- ZrGeTe [P4/nmm], +2.4% uniaxial strain along [001]: r²SCAN+rVV10 ΔE vs. the undeformed cell 1.044 meV/atom, σ (uniaxial, tension positive) 0.071 GPa
- corundum-type In2O3 [R-3c], +4.5% shear strain between [1-100] and [0001]: PET-MAD-S 1.6 (machine-learned potential) ΔE vs. the undeformed cell 5.329 meV/atom, stress in shear 2.950 GPa
- orthorhombic MgSiN2 [Pna21], +1.2% uniaxial strain along [010]: PBE+D3(BJ) ΔE vs. the undeformed cell 1.017 meV/atom, σ (uniaxial, tension positive) 2.582 GPa
- rock-salt tin telluride, (0001) in-plane biaxial strain of +2.25%: PET-OMat-S (machine-learned potential) ΔE vs. the undeformed cell 3.580 meV/atom, average in-plane stress (tensile positive) 0.842 GPa